compound  symmetry  theory  remark  net spin moment [μB per atom]
Ni$_{8}$C  C2/m, #12  PBEsol  the magnetic order is undecided  0.36
SnMg$_{2}$Se$_{2}$I$_{2}$  R$\bar{3}$m, #166  r2SCAN+rVV10  -  0.00